Computed values

| Compound | Case | Method | Remark | Reaction energy from the separated reactants to the adsorbed products [eV] |
|---|---|---|---|---|
| bare (110) face of molybdenum | reaction Mo(MeCp)(CO)2(NO) → O* + C8H7MoNO2* (Mo(MeCp)(CO)2(NO) = dicarbonyl(methylcyclopentadienyl)(nitrosyl)molybdenum) at a full inhibitor layer of (dimethylamino)trimethylsilane (bound by SiMe3(NMe2) → SiC5H14N* + ½ H2; 2.0 per nm²), less one molecule per cell,, 1.54 nm² supercell | optB88-vdW//r²SCAN+rVV10 | not checked against measurements | -8.89 |
| bare (0001) face of ruthenium | reaction HfI4 → HfI3* + I* at a full inhibitor layer of acetic acid (bound by AcOH → C2H3O2* + ½ H2; 7.6 per nm²), 1.57 nm² supercell | rev-vdW-DF2//r²SCAN+rVV10 | not checked against measurements; the inhibitors move aside, over an unknown barrier | -0.86 |